Simulation summary

Al2In2PAs3 [C2/m] (+3.6% biaxial strain in the (001) plane, other dimensions held) was studied in PBEsol, where its ⟨dNN⟩ equals 2.674 Å, its minimum first-shell distance around As equals 2.699 Å and its longest As bond length in the first coordination shell equals 2.983 Å.

Within r2SCAN, CdAl₄P₄Te [R3m, no. 160] (+2% uniaxial deformation along [11-20], cell otherwise fixed) is found to have a ⟨dNN⟩ of 2.430 Å, a minimum first-shell distance around P of 2.392 Å and a longest P bond length in the first coordination shell of 2.496 Å.

Mn₃Pb [P6₃/mmc, no. 194] was studied in PBEsol (remark: doubtful), where its ⟨dNN⟩ equals 2.475 Å.

Within r2SCAN, BaBiO₂I [I4mm, no. 107] (shear strain of +6.75% between the [100] and [001] directions) is found to have a ⟨dNN⟩ of 2.579 Å, a minimum first-shell distance around Bi of 2.228 Å and a longest Bi bond length in the first coordination shell of 2.303 Å.

Within r2SCAN, Ti₂CuAl₃ [R-3m, no. 166] (+2.25% equibiaxial strain in (11-20), other strain components zero) is found to have a ⟨dNN⟩ of 2.657 Å, a minimum first-shell distance around Al of 2.512 Å and a longest Al bond length in the first coordination shell of 2.619 Å.

ZrGe₂O₆ [P-31m, no. 162] (shear strain of +2.25% between the [11-20] and [0001] directions) was studied in r2SCAN, where its ⟨dNN⟩ equals 1.908 Å, its minimum first-shell distance around Zr equals 2.100 Å and its longest Zr bond length in the first coordination shell equals 2.141 Å.

Within r2SCAN, Mn₆SSe₂Te₃ [Pm, no. 6] (in the unit cell of Mg₆SSe₂Te₃) is found to have a ⟨dNN⟩ of 2.594 Å and an average of the 4 shortest interatomic distances from the Mn site of 2.669 Å.

TlHSe [Pm, no. 6] (in the unit cell of CsHSe) was studied in rev-vdW-DF2, where its ⟨dNN⟩ equals 2.088 Å and its average of the 14 shortest interatomic distances from the Tl site equals 3.756 Å.